Q: What does GAM give for Ta at the U position (Ta_U) in UCs2Br6 (#225) (1 in every 4 substituted) (remark: doubtful: it includes the strain energy of another functional's geometry)?
A: The substitutional energy is 3.89 eV.